Computed values

monoclinic Cu2FrICl2 (No. 11) was studied in r2SCAN+rVV10, where its average electron effective mass equals 0.36 m0.
trigonal ZnRuBaH6 (No. 149) was studied in r2SCAN, where its average electron effective mass equals 1.20 m0.
In2GaCl3 (P-1) was studied in r2SCAN+rVV10, where its average electron effective mass equals 0.43 m0.
Within r2SCAN, triclinic Sc2SiO7C (No. 2) is found to have an average electron effective mass of 4.60 m0.
Within r2SCAN+rVV10, orthorhombic SnCdAsP (No. 24) is found to have an average electron effective mass of 0.05 m0.
orthorhombic In3TlBr4 (No. 65) was studied in r2SCAN+rVV10, where its average electron effective mass equals 0.30 m0.
Within r2SCAN+U+rVV10, MnBrCl2 (C2/m) is found to have an average electron effective mass of 2.20 m0.
Tl2Ta2(HP5O16)(PO4)2 (P21/m) was studied in r2SCAN, where its average electron effective mass equals 2.30 m0.
Within r2SCAN+rVV10, orthorhombic BiNaCs2 (No. 63) is found to have an average electron effective mass of 0.17 m0.
Within r2SCAN+U+rVV10, BaMoCl6 (R-3) is found to have an average electron effective mass of 1.50 m0.
Within r2SCAN+rVV10, trigonal Cd2BaSb2 (No. 164) is found to have an average electron effective mass of 0.12 m0.
rhombohedral Ga11Cs8Cl (No. 167) was studied in r2SCAN, where its average electron effective mass equals 1.10 m0.
Within r2SCAN, trigonal PtNaIO6 (No. 163) is found to have an average electron effective mass of 3.00 m0.
rhombohedral CaSrAsI (No. 160) was studied in r2SCAN+rVV10, where its average electron effective mass equals 0.43 m0.
Within r2SCAN, orthorhombic ScBaLiSe3 (No. 63) is found to have an average electron effective mass of 0.58 m0.
Within r2SCAN+rVV10, monoclinic C14H15BrN2O4 (No. 4) is found to have an average electron effective mass of 2.70 m0.